First-principles data

compound	symmetry	system	theory	remark	result
In4Sn5	C2/m, monoclinic	(0 1 0)-oriented surface, thickness t = 4.8 Å	r2SCAN+SOC	-	DOS within ~0.2 eV of E_F 0.404 states/eV per atom
Pd6SnTe2	P-62m	(10-10) surface, 19.3 Å film	r²SCAN	-	DOS within ~0.2 eV of E_F 0.425 states/eV per atom
TiIrAl2	I-4m2	-	r2SCAN+SOC	-	DOS within ~0.2 eV of E_F 0.435 states/eV per atom; ⟨v_F⟩ 4.523 10⁵ m/s
Nd2Fe2O3Se2	I4/mmm, tetragonal	-	EV93	-	DOS within ~0.2 eV of E_F 1.263 states/eV per atom; spin polarization near the Fermi level 65.84 %; largest atomic spin magnetic moment 3.275 μ_B
BaRu2O6	Pbam, orthorhombic	(0 1 0)-oriented surface, thickness t = 10.1 Å	HSE	-	DOS within ~0.2 eV of E_F 0.378 states/eV per atom
PdAu2Sn6	C2/m	(100) surface, 5.0 Å film	r²SCAN	-	DOS within ~0.2 eV of E_F 0.441 states/eV per atom
NbPd4	I4/m, tetragonal	(1 0 0)-oriented surface, thickness t = 12.5 Å	HSE	-	DOS within ~0.2 eV of E_F 0.407 states/eV per atom
MgCoGa2	P21/c, monoclinic	(0 1 0)-oriented surface, thickness t = 7.1 Å	GGA-PBEsol	doubtful: the average over energy may be far from the value at the Fermi level itself, and can even change the other way	DOS within ~0.2 eV of E_F 0.649 states/eV per atom
AgCuTeO	P4/nmm, tetragonal	(1 0 0)-oriented surface, thickness t = 11.3 Å	GGA-PBEsol	-	DOS within ~0.2 eV of E_F 0.440 states/eV per atom
BaPtBi3	Pmn21, orthorhombic	-	vdW-DF-C09	-	DOS within ~0.2 eV of E_F 0.469 states/eV per atom
MoO2	-	(110) film, about 10 Å thick, with Se for the outermost O	HISS	-	DOS within ~0.2 eV of E_F 0.343 states/eV per atom
CaRhCoP2	I-4m2	(100) surface, 5.8 Å film	r²SCAN	-	DOS within ~0.2 eV of E_F 0.484 states/eV per atom; largest atomic spin magnetic moment 0.099 μ_B
MgZrSn	P4/nmm, tetragonal	-	LDA	-	DOS within ~0.2 eV of E_F 0.488 states/eV per atom
Ti2Ir	I4/mmm	(100) surface, 4.6 Å film	GGA-PBEsol	-	DOS within ~0.2 eV of E_F 1.414 states/eV per atom
HfNi8	I4/mmm, tetragonal	-	vdW-DF-C09	-	DOS within ~0.2 eV of E_F 1.353 states/eV per atom; spin polarization near the Fermi level -42.98 %; largest atomic spin magnetic moment 0.272 μ_B
La4AgAl	P4/mmm, tetragonal	(1 1 0)-oriented surface, thickness t = 5.4 Å	r2SCAN+rVV10	-	DOS within ~0.2 eV of E_F 1.021 states/eV per atom